Computed values

## rhombohedral V₂TiAlO₆ [No. 146], (101̄4) surface plane, O termination above 2 O, from the bulk band edges
HSE06 hybrid DFT results
electron affinity χ: 3.7 eV